DFT results

At the DFT-PBEsol level, HfZr [P-6m2] ((0001)-plane biaxial strain: +2%) shows a density of states within about 0.2 eV of the Fermi energy of 0.951 states/eV per atom, a Fermi velocity averaged over the Fermi surface of 3.061 10⁵ m/s, a strain energy of 9.527 meV per atom and an average of the two in-plane principal stresses (tension taken as positive) of 3.423 GPa. At the vdW-DF3-opt2 level, MoCoGaC [P-3m1] shows a density of states within about 0.2 eV of the Fermi energy of 0.425 states/eV per atom. At the TPSS level, WPd3 [P4/mmm] shows a density of states within about 0.2 eV of the Fermi energy of 0.777 states/eV per atom and a Fermi velocity averaged over the Fermi surface of 4.693 10⁵ m/s. According to MN15-L, ZrTa2Fe3 [P4/mmm] (+2.4% biaxial strain in the (001) plane) has a density of states within about 0.2 eV of the Fermi energy of 0.689 states/eV per atom, a spin polarization near the Fermi level of 13.81 % and a largest atomic spin magnetic moment of 2.548 Bohr magnetons.